DFT (r2SCAN) run on tetragonal Al2Y (I4/mmm) finished: volume per atom = 20.9 A^3/atom
PET-OMat-S+D3(BJ) (machine-learned potential) run on GeBiTe2Se (C2), +0.5% biaxial strain in the (001) plane finished: volume per atom = 31.0 A^3/atom
rVV10 run on CuBrCl (P21/m) finished: volume per atom = 23.7 A^3/atom
HISS run on hexagonal Ni3In2Ge (P6/mmm) finished: volume per atom = 15.7 A^3/atom
LAK run on V3MoN4 (P-6m2) finished: volume per atom = 9.2 A^3/atom
MACE-MPA-0+D3(BJ) (machine-learned potential) run on SrGa4Se7 (C2/c) finished: volume per atom = 27.6 A^3/atom
WC run on rhombohedral PbAl4Sb4S (R3m) finished: volume per atom = 30.6 A^3/atom
DFT-LDA run on Zn2HgSbI3 (Pm) finished: volume per atom = 35.2 A^3/atom
DFT (PBEsol) run on Hf4RhIn (P4/mmm), -1.2% biaxial strain in the (001) plane finished: volume per atom = 19.8 A^3/atom
HSEsol run on HfCu3Se2S2 (Cmm2) (remark: doubtful: it relaxed to a cell whose proportions differ from the given one's by over 8%) finished: volume per atom = 21.5 A^3/atom
DFT (r2SCAN) run on rhombohedral Zr2CrN (R-3m) finished: volume per atom = 16.8 A^3/atom
HSE12s run on CoRu3Pd4Si4 (I-42m) (remark: doubtful) finished: volume per atom = 14.2 A^3/atom